When In on Ga's site in CuAu-ordered GaAlAs2 (P-4m2) (an ordered alloy) is calculated with DFT-HSE06, the shortest In–As separation, defect charge 0 is 2.59 Å and the indium displacement from the lattice site in the 0 charge state is 0.00 Å.